mixed-valence perovskite CsAuBr3 by r2SCAN+rVV10 → theoretical density 5.69 g/cc, energy relative to the most stable decomposition products -47 meV atom⁻¹, atomisation energy per atom 2.83 eV/atom
Cs3Co3FeO8 in P2 by r2SCAN+U → formation energy from the elements -1.41 eV/atom
CsRbO in Pnma by r2SCAN → formation energy from the elements -1.06 eV/atom
GeSi in R-3m by r2SCAN → net spin moment 0.00 μ_B/atom